[Ag(C3H4N2)(OH)] in water, linear, singlet, ligand bound by 1 ring N, protonated at ring N; ligand, in any protonation state: imidazole by ωB97M-V/SMD//B3LYP-D4 with no outer waters → Wiberg bond index (WBI) for Ag–N(ligand ring) 0.28, Ag–OH Wiberg bond index 0.32